First-principles data

zinc-blende SiGe (space group F-43m), Sb on Si's site next to interstitial F, an ordered alloy by HSE06 (remark: F_i can rearrange into a lower defect) → binding energy (positive if they attract) (Fermi level at mid-gap) 0.39 eV, binding energy (positive if they attract) (Fermi level at the conduction band's bottom) 0.39 eV, binding energy (positive if they attract) (between neutral defects) 1.49 eV